DFT results

Formula & Space group & Functional & Remark & ΔE$_{f}$ [eV per atom] \\
\hline
BaLaPd$_{2}$As$_{2}$ & P$\bar{3}$m1, no. 164 & DFT (LDA) & - & -1.13 \\
Zr$_{5}$Li & P4/mmm, no. 123 & r2SCAN+SOC & - & 0.11 \\
SrCuYSe$_{3}$ & P2$_{1}$/m, no. 11 & DFT-r2SCAN & - & -1.79 \\
HfRhPdCu & Pmmm & rev-vdW-DF2 & doubtful: it includes the strain energy of another functional's geometry & -0.69 \\
ZnSnTeO6 & P312 & MACE-MPA-0 (machine-learned potential) & - & -1.41 \\
Cd2Zn3S3Te2 & Cm & DFT-PBEsol & - & -0.56 \\
monoclinic AlAsBi$_{3}$Ga$_{3}$ & Pm, no. 6 & DFT-HSE06 & - & -0.10 \\
MgPbCdSnTe4 & P2/m & optB88-vdW & doubtful: it includes the strain energy of another functional's geometry & -0.46 \\
Ga6P2As3Sb & P3m1 & DFT-PBEsol & - & -0.27 \\
ordered Mg$_{0.5}$Hg$_{0.5}$PbTe$_{2}$ & P2/m, no. 10 & vdW-DF3-opt1 & doubtful: it includes the strain energy of another functional's geometry & -0.38 \\
W$_{2}$PtRu & Amm2, no. 38 & DFT-HSE06 & doubtful: it includes the strain energy of another functional's geometry & -0.02 \\
ordered Al$_{0.6}$Ga$_{0.4}$As & R3m, no. 160 & optB88-vdW & doubtful: it includes the strain energy of another functional's geometry & -0.47 \\